- CF$_2$/a-Al$_2$O$_3$ with 7.2 surface OH groups per nm², associative (non-dissociative) adsorption at 0.90 nm⁻²: r2SCAN+rVV10 (remark: not checked against measurements; one small patch, and a learned potential made the glass; the surface is metastable, as it has a lower form; at best metastable, as a reacted form is lower in r2SCAN+rVV10; a bond of the surface opens) adsorption energy (negative if bound) -1.29 eV
- Hf(OEt)4 adsorbed on hydroxylated monoclinic ZrO2(-111), with 4.5 bridging OH per nm², coverage 0.56 per nm², intact: HSE06-D3//r2SCAN+rVV10 (remark: not checked against measurements; counts from the monomer, though the vapour can be largely dimers; a bond of the surface opens) adsorption energy (negative if bound) -4.42 eV
- cyclo-CH$_2$CH$_2$CH$_2$CH$_2$CH$_2$CH$_2$CH$_2$CH$_2$ adsorption structure on Rh(111): r2SCAN+rVV10//rev-vdW-DF2 (remark: the same calculation in rev-vdW-DF2 missed its lab check; the slab's lower magnetic state isn't used) adsorption energy E$_{ads}$ (negative = bound) -1.13 eV, formation energy w.r.t. CH$_4$(g) + H$_2$(g) 5.05 eV
- Al/Rh-terminated RhAl(110) with adsorbed CH$_2$CCH$_2$: r2SCAN+rVV10//rev-vdW-DF2 (remark: the same calculation in rev-vdW-DF2 missed its lab check) adsorption energy E$_{ads}$ (negative = bound) -1.80 eV, formation energy w.r.t. CH$_4$(g) + H$_2$(g) 3.40 eV
- AlCl₃ on a GaN(0001) slab with 75% as many Cl as top Ga atoms, molecularly adsorbed at 0.95 per nm²: rev-vdW-DF2//r2SCAN+rVV10 (remark: not checked against measurements; the slab has an unscreened polarization field; counts from the monomer, though the vapour can be largely dimers) adsorption energy (negative if bound) -0.49 eV
- H$_2$S on an isolated monolayer of MoS$_2$, associative (non-dissociative) adsorption at 0.72 nm⁻²: r2SCAN+rVV10 in VASP (remark: not checked against measurements) adsorption energy (negative if bound) -0.17 eV
- TaF$_3$ on the Si-terminated (10-12) surface of TaSi$_2$: RPBE//rev-vdW-DF2 (remark: the same calculation in rev-vdW-DF2 missed its lab check; some starts fell apart, so it may be short-lived) adsorption energy E$_{ads}$ (negative = bound) -2.21 eV, ΔE$_f$ (vs. Ta(s), HF(g), H$_2$(g)) -3.12 eV
- AlH2(acac) adsorbed on Al-terminated RuAl(100), acac: acetylacetonate: rev-vdW-DF2 (remark: this method missed its lab check) adsorption energy E$_{ads}$ (negative = bound) -2.93 eV, reaction energy to form it from solid aluminum and gaseous CH$_4$, H$_2$O and H$_2$ 1.30 eV
- Si/Ti-terminated Ti$_5$Si$_3$(0001) with adsorbed HCl: r2SCAN+rVV10//rev-vdW-DF2 (remark: the same calculation in rev-vdW-DF2 missed its lab check; run without spin, with rev-vdW-DF2's change with spin added; the program warned about an electronic state) adsorption energy E$_{ads}$ (negative = bound) -0.53 eV
- PH3 adsorbed on a free monolayer of WSe2, coverage 0.66 per nm², intact: rev-vdW-DF2//r2SCAN+rVV10 (remark: not checked against measurements) adsorption energy (negative if bound) -0.18 eV
- BH3 adsorbed on Ru(0001) precovered with 11.8 F per nm², 1.02 nm² cell: rev-vdW-DF2 (remark: this method missed its lab check on clean surfaces) adsorption energy E$_{ads}$ (negative = bound) -1.40 eV, ΔE$_{ads}$ relative to the clean surface (positive = weaker adsorption) 1.60 eV
- MoBr4 adsorbed on Si-terminated hexagonal MoSi2(10-11): RPBE//rev-vdW-DF2 (remark: the same calculation in rev-vdW-DF2 missed its lab check; the surface itself rearranges) adsorption energy E$_{ads}$ (negative = bound) -1.31 eV, ΔE$_f$ (vs. Mo(s), HBr(g), H$_2$(g)) -2.35 eV
- thiophene adsorbed on bare Cu2O(111), associative (non-dissociative) adsorption at 0.81 nm⁻²: r2SCAN+rVV10 (remark: not checked against measurements) adsorption energy (negative if bound) -1.39 eV
- hydrogen atom bound to the bare nickel(111) surface, surface coverage 1.20 /nm²: r2SCAN+rVV10 (remark: this method missed its lab check) adsorption energy (negative if bound) -2.93 eV, adsorption energy referenced to half a gas-phase H$_2$ molecule -0.60 eV
- BCl$_3$ adsorbed on F-terminated Si(100)-(2×1) with one F per dimer atom, associative (non-dissociative) adsorption at 0.85 nm⁻²: r2SCAN+rVV10 (remark: not checked against measurements; at best metastable, as a reacted form is lower in r2SCAN+rVV10) adsorption energy (negative if bound) -0.29 eV
- TiF4 adsorbed on bare CoSi2(111), ending in a Si-Co-Si trilayer, coverage 0.91 per nm², intact: vdW-DF2 (remark: not checked against measurements) adsorption energy (negative if bound) -0.07 eV
- H$_2$O on Cl- and NH-terminated β-Si$_3$N$_4$(0001) (6.0 and 6.0 per nm², respectively), associative (non-dissociative) adsorption at 0.67 nm⁻²: RPBE-D3//r2SCAN+rVV10 (remark: not checked against measurements; at best metastable, as a reacted form is lower in r2SCAN+rVV10) adsorption energy (negative if bound) -0.15 eV
- SF$_4$/Ge(100) adsorption system, bare p(2×2) substrate with buckled dimers, associative (non-dissociative) adsorption at 0.78 nm⁻²: RPBE-D3//r2SCAN+rVV10 (remark: the same calculation in r2SCAN+rVV10 missed its lab check; at best metastable, as a reacted form is lower in r2SCAN+rVV10) adsorption energy (negative if bound) -0.40 eV
- Mo(CH2CHCH2)Cp(CO)2 adsorbed on Mo(110) precovered with 4.6 NH per nm², 1.75 nm² cell: rev-vdW-DF2 (remark: this method missed its lab check on clean surfaces) adsorption energy E$_{ads}$ (negative = bound) -4.78 eV
- Si(OEt)4 adsorbed on fluorinated wurtzite ZnO(10-10), with 11.9 F per nm², coverage 0.50 per nm², intact: HSE06-D3//r2SCAN+rVV10 (remark: not checked against measurements; the surface is metastable, as it has a lower form; a bond of the surface opens) adsorption energy (negative if bound) -1.66 eV
- W(CO)$_6$ on hydroxylated monoclinic HfO$_2$(-111) with 2.3 terminal and 2.3 bridging OH per nm², associative (non-dissociative) adsorption at 0.76 nm⁻²: r2SCAN+rVV10 (remark: not checked against measurements; a bond of the surface opens) adsorption energy (negative if bound) -1.26 eV
- Al(N(CH$_3$)$_2$)(C$_2$H$_5$)$_2$* on Al-terminated Al$_3$Ti(110): r2SCAN+rVV10//rev-vdW-DF2 (remark: the same calculation in rev-vdW-DF2 missed its lab check; some starts fell apart, so it may be short-lived) adsorption energy E$_{ads}$ (negative = bound) -1.98 eV, reaction energy to form it from solid aluminum and gaseous CH$_4$, NH$_3$ and H$_2$ 3.07 eV
- SiMe4 adsorbed on bare Ti(0001), associative (non-dissociative) adsorption at 0.84 nm⁻²: vdW-DF2 (remark: the same calculation in r2SCAN+rVV10 missed its lab check) adsorption energy (negative if bound) -0.33 eV
- InMe3 adsorbed on fluorinated rutile TiO2(110), with 5.2 terminal F and 5.2 bridging F per nm², coverage 0.87 per nm², intact: HSE06-D3//r2SCAN+rVV10 (remark: not checked against measurements; partly dissociated, with a bond stretched by over 18%; the gap nearly closes, so it's sensitive to the cell and method; depends on the slab's thickness; the surface is metastable, as it has a lower form; at best metastable, as a reacted form is lower in r2SCAN+rVV10) adsorption energy (negative if bound) -1.11 eV